r²SCAN with HSE06's shift gives amorphous 45.1TiO$_2$·22Al$_2$O$_3$·32.9HfO$_2$ (remark: a learned potential made the glass) a calculated optical band gap E$_g$ from the Tauc plot of 4.18 eV and a n at 633 nm of 2.090.

r²SCAN with HSE06's shift predicts that amorphous 61.8ZrO$_2$·33.5SiO$_2$·4.7Al$_2$O$_3$ (remark: a learned potential made the glass) has a calculated optical band gap E$_g$ from the Tauc plot of 5.32 eV and a n at 633 nm of 1.933.

r²SCAN with HSE06's shift predicts that a-Si$_{0.86}$Al$_{0.14}$O$_{0.867}$N$_{0.709}$ (remark: a learned potential made the glass) has a calculated optical band gap E$_g$ from the Tauc plot of 5.29 eV and a n at 633 nm of 1.727.

r²SCAN with HSE06's shift predicts that a-Zr$_{0.52}$Hf$_{0.37}$Sc$_{0.11}$O$_{0.797}$N$_{0.766}$ (remark: a learned potential made the glass) has a calculated optical band gap E$_g$ from the Tauc plot of 3.17 eV and a n at 633 nm of 2.552.

r²SCAN with HSE06's shift predicts that a-Ge$_5$Si$_{14}$Se$_{81}$ (remark: a learned potential made the glass; this method failed a lab check: Tauc gap, between like materials) has a calculated optical band gap E$_g$ from the Tauc plot of 1.75 eV.

r²SCAN with HSE06's shift gives amorphous 55.9HfO$_2$·32.4SiO$_2$·11.7La$_2$O$_3$ (remark: a learned potential made the glass) a calculated optical band gap E$_g$ from the Tauc plot of 5.81 eV and a n at 633 nm of 1.913.

r²SCAN with HSE06's shift gives amorphous 60.6ZrO$_2$·21.2Nb$_2$O$_5$·18.2TiO$_2$ (remark: a learned potential made the glass) a calculated optical band gap E$_g$ from the Tauc plot of 4.27 eV and a n at 633 nm of 2.249.

r²SCAN with HSE06's shift predicts that amorphous Hf92Zr8 oxynitride with 33% N (remark: a learned potential made the glass) has a calculated optical band gap E$_g$ from the Tauc plot of 3.47 eV and a n at 633 nm of 2.362.

r²SCAN with HSE06's shift gives amorphous 61.3SiO$_2$·22.7Al$_2$O$_3$·16MgO (remark: a learned potential made the glass) a calculated optical band gap E$_g$ from the Tauc plot of 6.08 eV and a n at 633 nm of 1.561.

r²SCAN with HSE06's shift predicts that amorphous 59.3HfO$_2$·13.4La$_2$O$_3$·24.4SiO$_2$·2.9Ta$_2$O$_5$ (remark: a learned potential made the glass) has a calculated optical band gap E$_g$ from the Tauc plot of 5.57 eV and a n at 633 nm of 1.935.

r²SCAN with HSE06's shift predicts that amorphous 17.6P$_2$O$_5$·31.8SiO$_2$·29.4ZnO·21.2BaO (remark: a learned potential made the glass) has a calculated optical band gap E$_g$ from the Tauc plot of 5.68 eV and a n at 633 nm of 1.615.

r²SCAN with HSE06's shift gives amorphous Sn61Zn24Si15 oxide (remark: a learned potential made the glass) a calculated optical band gap E$_g$ from the Tauc plot of 2.60 eV and a n at 633 nm of 1.965.